vdW-DF-C09 gives SrMnWO6 (space group P312) (remark: doubtful: it includes the strain energy of another functional's geometry) an enthalpy of formation of -2.56 eV per atom.
rev-vdW-DF2 predicts that TiNb2MoS8 (space group Imm2) has an enthalpy of formation of -1.16 eV per atom.
DFT-HSE06 predicts that ZnZrPd2 (space group P63/mmc) has an enthalpy of formation of -0.77 eV per atom.
DFT-r2SCAN gives YRhH6 (space group R-3m) an enthalpy of formation of -0.46 eV per atom.
DFT-PBEsol predicts that SrCaHf2O6 (space group Pmn21) has an enthalpy of formation of -3.51 eV per atom.
DFT-HSE06 predicts that Sr2ZrSnO6 (space group Pmm2) (remark: doubtful: it includes the strain energy of another functional's geometry) has an enthalpy of formation of -2.82 eV per atom.
MACE-MPA-0 (machine-learned potential) predicts that Ga7P4Sb3 (space group R3m) has an enthalpy of formation of -0.25 eV per atom.
optB88-vdW gives IrRhNi4Al6 (space group I4mm) an enthalpy of formation of -0.76 eV per atom.
AM05 gives BaLa2O2 (space group I4/mmm) (remark: doubtful: it relaxed to a cell whose proportions differ from the given one's by over 8%) an enthalpy of formation of -2.18 eV per atom.
DFT-HSE06 predicts that Cu2HPSe4 (space group P1) has an enthalpy of formation of -0.18 eV per atom.
PET-OMat-S (machine-learned potential) gives RuCu4Ag4 (space group I4/mmm) an enthalpy of formation of 0.28 eV per atom.
DFT-PBEsol predicts that AuAg (space group R-3m) has an enthalpy of formation of -0.05 eV per atom. Experiment gives Ag0.5Au0.5 (alloy, Fm-3m) a formation enthalpy of -0.95 kcal/mol (solid solution).
RPA@r2SCAN gives MgTi2N (space group C2/m) an enthalpy of formation of -0.90 eV per atom.
DFT-PBEsol gives Sc3BiTe5Se (space group P21/m) an enthalpy of formation of -0.97 eV per atom.
r2SCAN+rVV10 predicts that A15 V3Pd has an enthalpy of formation of -0.15 eV per atom.
PET-MAD-S 1.6 (machine-learned potential) gives MgSn2As2 (space group R-3m) an enthalpy of formation of -0.26 eV per atom.